| Formula | System | Functional | Remark | Total energy difference with respect to the polar Pca2_1 polymorph [meV per formula unit] |
|---|---|---|---|---|
| antipolar Pbca-HfO2 with 12.5% of the host cations replaced by yttrium and 6.25% by molybdenum | fully relaxed, single Hf26Y4Mo2O64 SQS | LDA | not checked against measurements | -9.8 |
| antipolar orthorhombic (Pbca) Hf0.5Zr0.5O2 with La on 12.5% of the cation sites and Mo on 6.25% of the cation sites | stress-free, one quasi-random Hf13Zr13La4Mo2O64 cell | PBEsol | not checked against measurements | 6.2 |
| P21/c ZrO2 co-doped with 3.12% La on the cation sublattice and 1.56% Cl on the anion sublattice | fully relaxed, single Zr31LaO63Cl SQS | LDA | not checked against measurements | -36.3 |
| antipolar orthorhombic (Pbca) Hf0.5Zr0.5O2 with La on 6.25% of the cation sites and Cl on 3.12% of the anion sites | stress-free, one quasi-random Hf15Zr15La2O62Cl2 cell | r²SCAN+rVV10 | not checked against measurements | -18.4 |